First-principles data

Formula  System  Functional  Strain energy per atom [meV per atom]  Average in-plane normal stress (+ tensile, − compressive) [GPa]
hexagonal boron nitride  -3% (0001) biaxial strain, out-of-plane dimension fixed  LDA  61.28  -40.93